First-principles data

- Ca$_{2}$AgZn in Amm2, (010) surface, d$_{slab}$ = 8.1 Å: PBEsol calculated band gap E$_{g}$ 0.0 eV